Formula; Symmetry; Case; Theory; Remark; Result
gallium(III) antimonide (GaSb); -; defect pair of an antimony-site vacancy and the hydrogen interstitial, charge +2, C3v symmetry, atom: the defect's H, with 1 Ga as neighbours; r²SCAN; -; "single-atom (Einstein) wavenumber (stiffest axis, with all other atoms held) 1728 cm-1; single-atom (Einstein) wavenumber (middle axis, with all other atoms held) 493 cm-1; single-atom (Einstein) wavenumber (softest axis, with all other atoms held) 484 cm-1"
4H-carborundum; -; defect pair of chlorine at the carbon position and gallium at the silicon position, 4H polytype, charge -2, C1 symmetry, atom: the defect's Cl, with 3 Si and 1 Ga as neighbours; RPBE at r2SCAN's lattice; -; single-atom (Einstein) wavenumber (stiffest axis, with all other atoms held) 310 cm-1
aluminium arsenide (AlAs); -; defect pair of beryllium at the aluminum position and the hydrogen interstitial, charge 0, C3v symmetry, atom: the defect's H, with 1 As and 1 Be as neighbours; r²SCAN; -; "single-atom (Einstein) wavenumber (stiffest axis, with all other atoms held) 2101 cm-1; single-atom (Einstein) wavenumber (middle axis, with all other atoms held) 383 cm-1; single-atom (Einstein) wavenumber (softest axis, with all other atoms held) 378 cm-1"
hexagonal boron nitride; -; defect pair of oxygen at the nitrogen position and a boron-site vacancy, at the measured lattice, charge -2, C2 symmetry, atom: the defect's O, with 2 B as neighbours; HSE06; -; single-atom (Einstein) wavenumber (stiffest axis, with all other atoms held) 978 cm-1
molybdenite (molybdenum(IV) sulfide); #194; defect pair of nitrogen at the sulfur position and tungsten at the molybdenum position, 2H polytype, at the measured lattice, charge -1, Cs symmetry, atom: the defect's N, with 1 W and 2 Mo as neighbours; r²SCAN; -; "single-atom (Einstein) wavenumber (stiffest axis, with all other atoms held) 581 cm-1; single-atom (Einstein) wavenumber (middle axis, with all other atoms held) 546 cm-1; single-atom (Einstein) wavenumber (softest axis, with all other atoms held) 533 cm-1"
germanium (Ge); -; defect pair of boron at a substitutional site and the oxygen interstitial, at the measured lattice, charge -1, C1 but nearly Cs symmetry, atom: the defect's B, with 1 O and 3 Ge as neighbours; r²SCAN; -; "single-atom (Einstein) wavenumber (stiffest axis, with all other atoms held) 868 cm-1; single-atom (Einstein) wavenumber (middle axis, with all other atoms held) 519 cm-1; single-atom (Einstein) wavenumber (softest axis, with all other atoms held) 471 cm-1"
2H-tungsten(IV) selenide; -; defect pair of nitrogen at the selenium position and a selenium-site vacancy, 2H polytype, at the measured lattice, charge +1, C3v symmetry, atom: the defect's N, with 3 W as neighbours; r²SCAN; -; "single-atom (Einstein) wavenumber (stiffest axis, with all other atoms held) 710 cm-1; single-atom (Einstein) wavenumber (middle axis, with all other atoms held) 705 cm-1; single-atom (Einstein) wavenumber (softest axis, with all other atoms held) 406 cm-1"
gallium(III) nitride (GaN); -; defect pair of boron at the gallium position and calcium at the gallium position, charge 0, Cs symmetry, atom: the defect's B, with 3 N as neighbours; r²SCAN; -; "single-atom (Einstein) wavenumber (stiffest axis, with all other atoms held) 942 cm-1; single-atom (Einstein) wavenumber (middle axis, with all other atoms held) 796 cm-1; single-atom (Einstein) wavenumber (softest axis, with all other atoms held) 631 cm-1"
cubic Y2O3; Ia-3; N on O's site next to Si on Y's site, charge +3, C1 symmetry, atom: the defect's Si, with 3 O and 1 N as neighbours; r²SCAN; -; "single-atom (Einstein) wavenumber (stiffest axis, with all other atoms held) 670 cm-1; single-atom (Einstein) wavenumber (middle axis, with all other atoms held) 614 cm-1; single-atom (Einstein) wavenumber (softest axis, with all other atoms held) 543 cm-1"
alpha-aluminium oxide; #167; defect pair of lanthanum at the aluminum position and silicon at the aluminum position, charge -1, C1 symmetry, atom: the defect's Si, with 3 O as neighbours; r²SCAN; -; "single-atom (Einstein) wavenumber (stiffest axis, with all other atoms held) 600 cm-1; single-atom (Einstein) wavenumber (middle axis, with all other atoms held) 565 cm-1; single-atom (Einstein) wavenumber (softest axis, with all other atoms held) 513 cm-1"
carbon (C); #227; native carbon interstitial, charge -2, Cs symmetry, atom: the defect's C, with 4 C as neighbours; r²SCAN; the structure may be metastable in r2SCAN; "single-atom (Einstein) wavenumber (stiffest axis, with all other atoms held) 1381 cm-1; single-atom (Einstein) wavenumber (middle axis, with all other atoms held) 1186 cm-1; single-atom (Einstein) wavenumber (softest axis, with all other atoms held) 948 cm-1"
HfSiO4; I41/amd; F on O's site next to a vacancy of O, charge -1, Cs symmetry, atom: the defect's F, with 2 Hf, 1 O and 1 Si as neighbours; RPBE at r2SCAN's lattice; -; single-atom (Einstein) wavenumber (stiffest axis, with all other atoms held) 428 cm-1
rutile GeO2; P42/mnm; Ga on Ge's site next to Si on Ge's site, charge -1, C2v symmetry, atom: the defect's Si, with 6 O as neighbours; r²SCAN; -; "single-atom (Einstein) wavenumber (stiffest axis, with all other atoms held) 579 cm-1; single-atom (Einstein) wavenumber (middle axis, with all other atoms held) 508 cm-1; single-atom (Einstein) wavenumber (softest axis, with all other atoms held) 393 cm-1"
HfZrO4; Pc; C on O's site next to Y on Zr's site, polar orthorhombic phase, Hf and Zr in alternate (001) planes, charge +1, at a 3-fold site of O, C1 symmetry, atom: the defect's C, with 2 O, 2 Hf and 1 Y as neighbours; r²SCAN; -; "single-atom (Einstein) wavenumber (stiffest axis, with all other atoms held) 831 cm-1; single-atom (Einstein) wavenumber (middle axis, with all other atoms held) 623 cm-1; single-atom (Einstein) wavenumber (softest axis, with all other atoms held) 545 cm-1"